Calculations on cubic ordered GaSb₀.₁₂₅As₀.₈₇₅ (F4̄3m, no. 216) with r²SCAN yield an effective LO phonon energy ħω_LO of 34 meV.
With r²SCAN+rVV10 and r²SCAN, we obtain for orthorhombic ZrGeTe₄ (Cmc2₁, no. 36) an effective LO phonon energy ħω_LO of 16 meV.
With r²SCAN+rVV10 and r²SCAN, we obtain for trigonal WMo₂Se₄S₂ (P3m1, no. 156) an effective LO phonon energy ħω_LO of 37 meV.
Calculations on tetragonal Ag₂Bi₂O₂SeS (P4mm, no. 99) with r²SCAN yield an effective LO phonon energy ħω_LO of 28 meV.
Calculations on CuNiSbS3 (P212121) with r²SCAN yield an effective LO phonon energy ħω_LO of 17 meV.
Calculations on ScAlN2 (Pmc21) with r²SCAN yield an effective LO phonon energy ħω_LO of 93 meV.
Calculations on chalcopyrite copper aluminum sulfide with r²SCAN yield an effective LO phonon energy ħω_LO of 54 meV.
With r²SCAN+rVV10 and r²SCAN, we obtain for monoclinic La₄N₂Te₂S (C2/m, no. 12) an effective LO phonon energy ħω_LO of 35 meV.
With r²SCAN, we obtain for Ba3MgTa2O9 (P-3m1) an effective LO phonon energy ħω_LO of 69 meV.
With r²SCAN, we obtain for hexagonal Dy₃CuSnS₇ (P6₃, no. 173) an effective LO phonon energy ħω_LO of 32 meV.
Calculations on hexagonal Nd₃AgSiS₇ (P6₃, no. 173) with r²SCAN yield an effective LO phonon energy ħω_LO of 33 meV.
Calculations on 15R-zinc(II) sulfide with r²SCAN yield an effective LO phonon energy ħω_LO of 42 meV.